C5H9Al3FN2O12P3 in P-1 by r²SCAN+rVV10 → ratio of bulk modulus to shear modulus 2.17, longitudinal sound velocity 5.47 km/s, v$_{t}$ 2.92 km/s, mean sound speed 3.26 km/s, Debye temp. 442 K, amorphous limit of the lattice thermal conductivity 1.3 W/m·K
BaAgFeF7 in Cc by r²SCAN+U → ratio of bulk modulus to shear modulus 2.35, longitudinal sound velocity 3.75 km/s, v$_{t}$ 1.95 km/s, mean sound speed 2.19 km/s, Debye temp. 268 K, amorphous limit of the lattice thermal conductivity 0.72 W/m·K